Calculated properties

According to PBE, Zn substituting for Li in rock-salt LiCl (Fm-3m) (1 in 27) has a total spin magnetic moment of the cell of 1 Bohr magnetons and a largest local spin magnetic moment μ_spin of 0.863 Bohr magnetons.

At the PBE level, a (1 0 0)-oriented AuCa3 surface (Pnma) (thickness t = 7.8 Å) shows an electron work function of 1.34 eV.